We ran r²SCAN on an O atom (bonded to 1 In, 2 Ga and 1 Zn; 3.48 Å from the defect) at interstitial H (charge -1; as a hydroxyl; nearest metals Zn at 2.4 Å, Zn at 2.4 Å, Ga at 2.6 Å, In at 2.9 Å and In at 3.5 Å) in InGaZnO4 (amorphous, low density, 5.24 g/cm³) (remark: such values missed their lab check; a learned potential made the glass; it may ionize in a larger cell; metals trap two of the electrons, and in HSE06 such forms are almost never as stable as charge +1) and found that its ¹⁷O quadrupole coupling C_Q (eQV_zz/h) is -3.57 MHz and its quadrupolar asymmetry is 0.52.